First-principles data

HLE17 predicts that Al₃LuO₉Sc₂ (#156) has a m_e* of 0.90 m_e.

PBEsol predicts that LuO₈ScTa₂ (#3) (-0.75% isotropic strain within the (100) plane) has a m_e* of 1.69 m_e.

HSE06 predicts that AgIn₂LiSe₄ (#82) (-1% isotropic strain within the (100) plane) has a m_e* of 0.17 m_e.

r²SCAN+D3(BJ) predicts that C2N4O4S3 (C2/c) has a m_e* of 3.04 m_e.

optB88-vdW predicts that marcasite FeS2 (Pnnm) (-1.2% uniaxial strain along [010]) has a m_e* of 1.46 m_e.

LDA predicts that AlSbSe (P21/m) has a m_e* of 0.60 m_e.

r²SCAN+rVV10 predicts that Mo₃S₂Te₆W (#44) (+1% isotropic strain within the (010) plane) has a m_e* of 0.60 m_e.

mBJ gives Mg7S5Se2 (R-3m) (-0.8% biaxial strain in the (0001) plane) a m_e* of 0.37 m_e.

r2SCAN predicts that AgCuGa₂O₄ (#187) has a m_e* of 0.45 m_e.

vdW-DF3-opt1 predicts that ZnO (P3m1) (+2.4% uniaxial strain along [11-20]) has a m_e* of 0.12 m_e. Experimentally, unstrained ZnO (P63mc) has an electron mass of 0.27 m_e (mean value).

HSE06 gives As₃Na₂Pb₄Rb₂Sb (#8) ((001) biaxial strain, ε_∥ = +2%, ε_⊥ = 0) a m_e* of 0.24 m_e.

TASK gives Au₃PSSe₃ (#8) a m_e* of 0.20 m_e.